Simulation summary

compound & symmetry & theory & result & lab value \\
\hline
SrZrRuO6 & P-31c & r2SCAN & Js 0.18 T; degree of spin polarisation at the Fermi energy 100 % & - \\
LiFe5O8 & P4_332 & r²SCAN+U & Js 0.40 T & saturation magnetisation = 0.39 T (saturation) \\
Ra2EuSbO6 & Fm-3m & r2SCAN & Js 0.44 T & - \\
CoRhPt2 & Cmmm & r2SCAN & Js 0.67 T; degree of spin polarisation at the Fermi energy -20 % & - \\
MnNi4Zn3 & R-3m & r2SCAN & Js 0.67 T; degree of spin polarisation at the Fermi energy 22 % & - \\
Nb2NiGe & P2_1/m & r2SCAN & Js 0.084 T; degree of spin polarisation at the Fermi energy -20 % & - \\
TlAuVCl6 & P1 & r²SCAN+U+rVV10 & Js 0.049 T & - \\
Y3TiFe8 & R3m & r2SCAN & Js 0.85 T; degree of spin polarisation at the Fermi energy -39 % & - \\
CoPtF6 & R-3 & r²SCAN+U & Js 0.35 T & - \\
Sr2YRhO6 & Fm-3m & r2SCAN & Js 0.17 T; degree of spin polarisation at the Fermi energy -100 % & - \\
Y8IrCu2 & C2/m & r2SCAN & Js 0.027 T; degree of spin polarisation at the Fermi energy 8 % & - \\
KEuP3O9 & P-6c2 & r2SCAN & Js 0.37 T & - \\